Calculated properties

We ran HSE on MgPd3Cu2 [P-3m1] and found that its DOS within ~0.2 eV of E_F is 0.158 states/eV per atom, its Hill-averaged shear modulus G_H is 49.40 GPa, its Young's modulus E in the Hill approximation is 131.7 GPa, its c11 is 224.0 GPa, its c12 is 94.46 GPa and its c13 is 79.05 GPa.
When TaW2Nb2 [I4/mmm] is calculated with MACE-MPA-0 (machine-learned potential), the atomic volume is 17.3 Å³/atom.
When Heusler TiRu2Sn [Fm-3m] is calculated with GGA-PBEsol, the lowest q = 0 optical phonon frequency ν_opt (minus sign if imaginary) is 212.1 cm-1.
We ran vdW-DF2 on Sr2ScNbO6 [Fm-3m] and found that its B_0 is 144 GPa.
We ran r²SCAN on LiTi2IO6 [R3] (remark: without LO-TO splitting) and found that its highest-frequency Γ mode without LO–TO splitting is 748 cm-1.
We ran HSE on CGe8Si3 [P3m1] and found that its elastic-constant Debye temperature T_D is 416.1 K.
We ran HISS on Mg2YPd2 [I4/mmm] and found that its atomic volume is 20.4 Å³/atom.
We ran r²SCAN on Sn2GeSi [P3m1] (biaxial ε_∥ = +1.5%, (11-20) plane) and found that its a-axis lattice constant is 4.282 Å, its length of lattice vector c is 7.267 Å, its density is 4.930 g/cm3, its mean NN distance is 2.603 Å, its shortest Sn–neighbor distance in the first coordination shell is 2.627 Å and its longest Sn bond length in the first coordination shell is 2.752 Å.
When θ-tantalum nitride [P-6m2] (biaxial ε_∥ = -0.75%, (10-10) plane) is calculated with r²SCAN, the lowest q = 0 optical phonon frequency ν_opt (minus sign if imaginary) is 534.9 cm-1.
We ran r²SCAN on RbK2Cu3Cl6 [C2/m] and found that its maximum zone-centre vibrational frequency of the computational cell is 413.5 cm-1 and its formation energy referenced to the R-3m phases of KCuCl2 and RbCuCl2 is 0.460 meV atom⁻¹.
When lithium thiogallate [I-42d] (cell parameters taken from LiAlS2) is calculated with HSE, the theoretical E_gap is 4.29 eV. In experiments on unstrained LiGaS2 (Pna21), the band gap is 4.15 eV.
When TiGe3O8 [P2/m] is calculated with TPSSh, the theoretical E_g^dir is 2.472 eV.